Simulation summary

compound, system, theory, remark, ¹⁷O quadrupolar coupling constant C_Q [MHz]
glassy InGaZnO4, "O atom (bonded to 1 In, 1 Ga and 1 Zn; 2.86 Å from the defect) at interstitial H (charge -1; as H on metal; nearest metals Zn at 1.7 Å, Ga at 1.7 Å, Zn at 2.7 Å, Ga at 3.2 Å and Ga at 3.2 Å)", HSE06 on r2SCAN geometries, such values missed their lab check; a learned potential made the glass; usually not the lowest form at this charge, 4.97